First-principles data

HSE run on quartz (SiO2) (P3_221, trigonal), complex formed by a C substitutional on O and interstitial Li (C_O–Li_i), net spin moment: 2 μB for charge +1, 1 μB for charge 0, metastable defect configuration for charge 0 (remark: the pair isn't bound at some charges; such values missed their lab check) finished: relaxation energy (charge +1, from the geometry of charge 0) = 1.32 eV, Huang Rhys factor (charge +1, from the geometry of charge 0) = 23, effective phonon energy (charge +1, along the +1/0 configuration coordinate) = 48 meV, relaxation energy (charge 0, from the geometry of charge +1) = 1.37 eV, Huang Rhys factor (charge 0, from the geometry of charge +1) = 23, effective phonon energy (charge 0, along the +1/0 configuration coordinate) = 51 meV
rev-vdW-DF2 run on isolated Mo atom on a WS2 monolayer under 3% in-plane biaxial tensile strain (remark: the same calculation in r2SCAN+rVV10 missed its lab check on metal adatoms; the adatom is metastable, as it's lower once it enters or rearranges the surface) finished: adsorption energy from the free atom (negative if bound) = -2.614 eV